Simulation summary

Ga$_2$Zn$_2$O$_5$ in #160 by HSE → computed E$_g$^dir 2.98 eV
ScAgSe$_2$ in #164 by HSE → computed E$_g$^dir 2.26 eV, computed electronic band gap E$_g$ with SOC included 1.43 eV, mass per unit volume 5.88 g/cm3, energy above the lowest-energy combination of other phases 7 meV per atom [expt.: ScAgSe2 (orthorhombic, AgErSe2 type, P212121): density = 5.33 g/cm³ (X-ray density)]